Computed values

[r2SCAN+rVV10] MgCdTe2 in P-4m2, interstitial Ag: volume change on inserting one Ag atom = 17.8 Å3, change in total magnetization of the cell upon insertion of one Ag atom = 0.00 μ_B
[DFT (r2SCAN)] Hf3GeN in Cmcm, point defect Ag_i: volume change on inserting one Ag atom = 29.8 Å3, change in total magnetization of the cell upon insertion of one Ag atom = 0.00 μ_B
[r2SCAN+rVV10] MgHgSeS in R3m, point defect Ag_i: volume change on inserting one Ag atom = 21.0 Å3, change in total magnetization of the cell upon insertion of one Ag atom = 0.00 μ_B
[DFT (r2SCAN)] ZnIn2GeN4 in I-42m, point defect Ag_i: volume change on inserting one Ag atom = 25.8 Å3, change in total magnetization of the cell upon insertion of one Ag atom = 0.00 μ_B
[DFT (r2SCAN)] BaTi6O13 in P-1, interstitial Ag: volume change on inserting one Ag atom = 21.1 Å3, change in total magnetization of the cell upon insertion of one Ag atom = 0.95 μ_B
[DFT (r2SCAN)] gadolinium molybdate (Gd2Mo3O12) in P-421m, point defect Ag_i: volume change on inserting one Ag atom = -2.4 Å3, change in total magnetization of the cell upon insertion of one Ag atom = 0.00 μ_B
[DFT (r2SCAN)] Hg2SnSiP4 in I-4, point defect Ag_i: volume change on inserting one Ag atom = 34.1 Å3, change in total magnetization of the cell upon insertion of one Ag atom = 0.00 μ_B
[r2SCAN+rVV10] Cd3BeSe4 in P-43m, point defect Ag_i: volume change on inserting one Ag atom = 14.7 Å3, change in total magnetization of the cell upon insertion of one Ag atom = 0.92 μ_B
[DFT (r2SCAN)] wurtzite aluminium nitride, point defect Ag_i: volume change on inserting one Ag atom = 21.2 Å3, change in total magnetization of the cell upon insertion of one Ag atom = 0.00 μ_B
[r2SCAN+rVV10] HgCd4Te5 in R3m, point defect Ag_i: volume change on inserting one Ag atom = 18.5 Å3, change in total magnetization of the cell upon insertion of one Ag atom = 0.00 μ_B
[DFT (r2SCAN)] Sr3W2O9 in C2/c, point defect Ag_i: volume change on inserting one Ag atom = 59.8 Å3, change in total magnetization of the cell upon insertion of one Ag atom = 0.00 μ_B